Simulation summary

Crystal, Symmetry, System, Theory, Remark, Result
Al5Ba5P, P-6m2, "Sr-on-Ba substitution (SrBa) (9-fold site), substitution level 1/15", HSE06 hybrid DFT, doubtful: it includes the strain energy of another functional's geometry, energy of substitution 0.19 eV
Co2NiSi5V (100) surface, Imm2, 7.5 Å thick film, v2-sregTM, -, N(E) within ~0.2 eV of EF 0.382 states/eV per atom
CuY3Zn2 (110) surface, P4/mmm, 9.8 Å thick film, r2SCAN meta-GGA, -, E_vac − EF 3.44 eV
BiCY3 (100) surface, P4/mbm, 3.4 Å thick film, DFT-LDA, -, E_vac − EF 2.96 eV